Calculated properties

compound & system & theory & remark & result \\
\hline
the reaction Al(C2H5)F* → AlF* + C2H5* on Al/Ru-terminated RuAl(110) & - & RPBE//rev-vdW-DF2 & this method puts whole depositions too far uphill & reaction energy with each species adsorbed separately -0.18 eV \\
the reaction CH2C(CH2)NH* → CH2C(CH2)N* + H* on Ni/Si-terminated NiSi(010) (axes b < a < c) & - & r2SCAN+rVV10//rev-vdW-DF2 & not checked against measurements & reaction energy with each species adsorbed separately 0.07 eV \\
reaction Ir(acac)(CO)2* + O* → Ir(CO)2* + CH3C(O)2CHC(CH3)O* on Ir(100) & acac: acetylacetonate & optB88-vdW//rev-vdW-DF2 & this method puts whole depositions too far uphill & reaction energy with each species adsorbed separately -0.19 eV \\
monolayer MoS$_2$ with one in 16 top-layer S atoms missing & etch step XeF2(g) → F (held as an anion, near the surface but with no covalent bond to it) + F (on 3 Mo) + Xe (near the surface, with no covalent bond to it) (XeF2 breaking its Xe-F bond), simulation box with 1.40 nm² in-plane area & rev-vdW-DF2//r2SCAN+rVV10 & not checked against measurements & energy change on forming the product from the separated reactants -1.87 eV \\
β-Si$_3$N$_4$(0001) at surface densities of 6.0 F nm⁻² and 6.0 NH nm⁻² & etch step (*N)2SiF2 + COF2(g) → (*N)SiF3 + *N(COF) (COF2 breaking the Si-N back bond; once the site has reacted with 1 HF; the site also has a dative bond to *NH2), simulation box with 1.50 nm² in-plane area & RPBE//r2SCAN+rVV10 & not checked against measurements; other bonds change too & reaction energy ΔE at the best site identified (product minus isolated reactants) 1.00 eV \\
MoCl$_5$* + SiCl$_3$* → MoCl$_4$* + SiCl$_4$* over the Mo/Si-terminated (110) surface of the tetragonal polymorph of MoSi$_2$ & - & RPBE//rev-vdW-DF2 & this method puts whole depositions too far uphill & reaction energy with each species adsorbed separately -0.02 eV \\
CH$_3$CH$_2$CH$_2$CH(ads) → CH$_3$CH$_2$CH$_2$C(ads) + H(ads) on the Rh(100) surface & - & RPBE//rev-vdW-DF2 & not checked against measurements & reaction energy with each species adsorbed separately -0.71 eV \\
CH$_2$NH$_2$(ads) → CHNH$_2$(ads) + H(ads) on Ti$_5$Si$_3$(0001) with mixed Si/Ti termination & - & rev-vdW-DF2 & not checked against measurements; the program warned about an electronic state & reaction energy with each species adsorbed separately -0.73 eV \\
otherwise bare Ge(001)-(2×1) & reaction SnH2* → SnH* + H* (decomposition of an adsorbed fragment; the group's H moves to a surface Ge atom that is two bonds from its site) bridging the two atoms of one dimer (Ge and Ge), slab model with a 2.56 nm² lateral cell & r2SCAN+rVV10 & not checked against measurements & reaction energy -0.98 eV \\
CH$_3$N(CH$_3$)CH$_2$CHNCH* → N(CH$_3$)$_2$* + CH$_2$CHNCH* on Al-terminated NiAl(100) & - & rev-vdW-DF2 & not checked against measurements & reaction energy with each species adsorbed separately -0.60 eV \\
dissociation of adsorbed Si$_2$H$_6$ into 2 SiH$_3$* on Co/Si-terminated CoSi(100) precovered with 4.3 PF$_3$ nm⁻² & slab area 1.17 × 10⁻¹⁴ cm² per cell & optB88-vdW//rev-vdW-DF2 & not checked against measurements & reaction energy with each species adsorbed separately -0.46 eV \\
Langmuir–Hinshelwood step N$_2$H$_4$* + F* → NH$_2$NH* + HF* on the (0001) surface of Ru precovered with 11.8 F per nm² & slab area 1.02 × 10⁻¹⁴ cm² per cell & optB88-vdW//rev-vdW-DF2 & not checked against measurements; an adsorbed state may be short-lived & reaction energy with each species adsorbed separately -0.01 eV \\